We ran HSE06 on a nitrogen monovacancy paired with oxygen replacing nitrogen (V_N–O_N) in aluminium nitride (charge +1, spin 1/2, about Cs symmetry, nucleus: N with 4 Al at 1.88 to 1.90 Å, 3.56 Å from the atom with the most spin, mean of 2 alike) and found that its isotropic ¹⁴N hyperfine coupling a is 11.5 MHz, its axial ¹⁴N hyperfine coupling b (A∥ = a + 2b) is 1.32 MHz, its quadrupole coupling eQVzz/h of ¹⁴N is -0.32 MHz, its field-gradient asymmetry η is 0.88, its net spin on the atom (in its Voronoi cell) is 0.030 electrons and its net s spin on the atom (in its PAW sphere) is 0.004 electrons.
We ran PBEsol on HSE06 geometries on phosphorus replacing silicon (P_Si) in disilicon dinitride oxide (Cmc2_1, no. 36) (charge -2, spin 1/2, about C1 symmetry, nucleus: N with 2 Si at 1.63 Å, 2.68 Å from the atom with the most spin) (remark: this charge is never the stable one) and found that its isotropic ¹⁴N hyperfine coupling a is 24.0 MHz, its axial ¹⁴N hyperfine coupling b (A∥ = a + 2b) is 3.98 MHz, its quadrupole coupling eQVzz/h of ¹⁴N is 0.91 MHz and its net spin on the atom (in its Voronoi cell) is 0.091 electrons.
When a nitrogen monovacancy paired with boron replacing silicon (V_N–B_Si) in beta-trisilicon tetranitride (charge +1, spin 1/2, on the N site with 3 Si at a mean 1.73 Å, about Cs symmetry, nucleus: N with 3 Si at 1.70 to 1.75 Å, 1.7 Å from the atom with the most spin, mean of 2 alike) is calculated with r²SCAN on HSE06 geometries (remark: this charge is never the stable one; in a test radical the isotropic part was over 25% off the all-electron value), the isotropic ¹⁴N hyperfine coupling a is 8.46 MHz and the axial ¹⁴N hyperfine coupling b (A∥ = a + 2b) is 2.05 MHz.
When the nitrogen interstitial paired with substitutional carbon (N_i–C_Si) in elemental silicon (charge 0, spin 1/2, about C1 symmetry, nucleus: N with 3 Si at 1.73 to 1.79 Å, part of the defect, 1.73 Å from the atom with the most spin) is calculated with DD-PBE0 on HSE06 geometries, the isotropic ¹⁴N hyperfine coupling a is 5.77 MHz, the axial ¹⁴N hyperfine coupling b (A∥ = a + 2b) is 0.86 MHz, the quadrupole coupling eQVzz/h of ¹⁴N is -2.42 MHz and the net spin on the atom (in its Voronoi cell) is 0.019 electrons.
We ran PBEsol on HSE06 geometries on a carbon monovacancy paired with nitrogen replacing carbon (V_C–N_C) in 4H-carborundum (4H polytype, charge 0, spin 1/2, on the hexagonal site of C and the quasi-cubic site of C, about Cs symmetry, nucleus: N with 3 Si at 1.79 to 1.80 Å, part of the defect, 3.62 Å from the atom with the most spin) and found that its isotropic ¹⁴N hyperfine coupling a is -1.29 MHz, its axial ¹⁴N hyperfine coupling b (A∥ = a + 2b) is -0.09 MHz, its quadrupole coupling eQVzz/h of ¹⁴N is -1.68 MHz and its net spin on the atom (in its Voronoi cell) is -0.002 electrons.
When interstitial nitrogen (N_i) in c-boron nitride (charge +1, spin 1, about D2d symmetry, nucleus: N with 4 B at 1.52 to 1.58 Å, 2.25 Å from the atom with the most spin, mean of 8 alike) is calculated with HSE06, the isotropic ¹⁴N hyperfine coupling a is 4.47 MHz, the axial ¹⁴N hyperfine coupling b (A∥ = a + 2b) is 1.35 MHz, the net spin on the atom (in its Voronoi cell) is 0.038 electrons, the net s spin on the atom (in its PAW sphere) is 0.003 electrons and the net p spin on the atom (in its PAW sphere) is 0.028 electrons.
When a gallium monovacancy paired with aluminum replacing gallium (V_Ga–Al_Ga) in gallium mononitride (charge -2, spin 1/2, about C1 symmetry, nucleus: N with 4 Ga at 1.94 to 1.96 Å, 2.97 Å from the atom with the most spin) is calculated with PBEsol on HSE06 geometries, the isotropic ¹⁴N hyperfine coupling a is 3.56 MHz, the axial ¹⁴N hyperfine coupling b (A∥ = a + 2b) is 2.07 MHz, the quadrupole coupling eQVzz/h of ¹⁴N is -0.10 MHz and the net spin on the atom (in its Voronoi cell) is 0.038 electrons.
We ran r²SCAN on HSE06 geometries on nitrogen replacing oxygen paired with nitrogen replacing oxygen (N_O–N_O) in alpha-aluminum(III) oxide (charge +2, spin 1, about C1 symmetry, nucleus: N with 1 N at 1.28 Å and 3 Al at 1.94 to 2.25 Å, part of the defect and with the most spin) (remark: in a test radical the isotropic part was over 25% off the all-electron value) and found that its isotropic ¹⁴N hyperfine coupling a is 19.6 MHz and its axial ¹⁴N hyperfine coupling b (A∥ = a + 2b) is -11.2 MHz.